DFT results

Calculations on SiGe (space group P63/mmc) (at 4 GPa) with PET-OMat-S (machine-learned potential) yield an atomic volume of 17.3 Å³/atom.